Computed values

[r²SCAN] Ca2PtSn3 in Fmmm: number of electrons in occupied 5d states per Pt atom = 9.3, occupied Pt 5d band centre relative to EF = -3.06 eV, number of electrons in occupied 5s states per Sn atom = 1.5, occupied Sn 5s band centre relative to EF = -7.78 eV, number of electrons in occupied 5p states per Sn atom = 3.2, occupied Sn 5p band centre relative to EF = -2.75 eV